Simulation summary

HSE run on Mo5W4Nb in No. 123 (remark: doubtful: it includes the strain energy of another functional's geometry) finished: formation energy = -0.06 eV per atom
r²SCAN run on HfWTi3C5 in R3m, at 4 GPa finished: change in volume = -1.379 %
GGA-PBEsol run on CrTiSb in No. 62 finished: formation energy = -0.16 eV per atom
r²SCAN run on NbCr2TiO8 in No. 21, under an applied pressure of 1.5 GPa finished: magnetic moment = 0.42 μB per atom